Simulation summary

orthorhombic RbPdCrF$_6$ (Imma, #74) by r2SCAN+U fit to orders => magnon bandwidth by the fit to orders 34 meV, Curie-Weiss temperature by the fit to orders -159 K, spin-wave stiffness by the fit to orders 173 meV Å²
rhombohedral Sm$_2$Ni$_3$Ge (R$\bar{3}$m, #166) by GGA-PBE => volume 16.9 Å³/atom
hexagonal TiNbAlB$_6$ (P$\bar{6}$m2, #187) by r²SCAN => volume 8.7 Å³/atom
CsHg5Cl11 (C2/m) by r2SCAN+rVV10 => net moment 0.00 μB/atom